DFT results

(0001) Ge₅As₂Te₈ surface [P-3m1]
functional: r2SCAN+D4
ionization energy: 4.36 eV

(100) La₂MgO₄ surface [Cmce]
functional: r2SCAN
ionization energy: 5.50 eV

(100) Ag₂SnSeS₂ surface [Cmc2₁]
functional: r2SCAN
ionization energy: 5.59 eV

Ba4Sn3O10 [I4/mmm], (001) surface
functional: r2SCAN
ionization energy: 3.92 eV

(210) CaY₂BeO₅ surface [Pna2₁]
functional: r2SCAN
ionization energy: 5.61 eV

(30-1) LaY₃S₆ surface [P2₁/m]
functional: r2SCAN
ionization energy: 6.23 eV

(100) Ba₃Ga₃N₅ surface [C2/c]
functional: r2SCAN
ionization energy: 2.04 eV

(110) Pb₄SnTe₅ surface [I4/mmm]
functional: r2SCAN+rVV10
ionization energy: 4.62 eV